Calculated properties

We ran PBE0-D3(BJ)//ωB97X-D3(BJ) on the TiCl4···H pre-reaction complex for gas-phase abstraction leading to TiCl3 + HCl (spin-1/2 state) (remark: not checked against measurements) and found that its enthalpy minus the summed enthalpies of the isolated reactants, all at 298 K is -1.4 kJ/mol.
When the bond scission of adsorbed CH2CHC that gives CHCHC* and H* on ruthenium (10-15) is calculated with rev-vdW-DF2, the length of the breaking C-H bond in the transition state is 1.62 Å, the absolute value of the transition-state imaginary frequency, frozen slab is 852 cm⁻¹, the net Bader charge of the adsorbate at the transition state is -0.80 e and the zero-point energy correction to the forward activation energy is -0.12 eV.